DFT results

amorphous InGaZnO4 (cooled at 3 K/ps), In atom (neighbours O at 2.09, 2.14, 2.15, 2.18 and 2.31 Å; nearest metal Ga at 3.06 Å; 2.05 Å from the defect) at an O vacancy (charge +1; the missing O was bonded to 2 In and 1 Zn; nearest metals In at 2.0 Å, In at 2.1 Å, Zn at 2.1 Å, Ga at 2.9 Å and Zn at 3.4 Å) | r2SCAN (remark: a learned potential made the glass; this form is never the stable one in HSE06) | s-projected atomic spin population (PAW sphere) 0.031 electrons | on-site p spin magnetisation within the PAW radius 0.022 electrons | l = 2 spin population in the atom's PAW augmentation sphere 0.008 electrons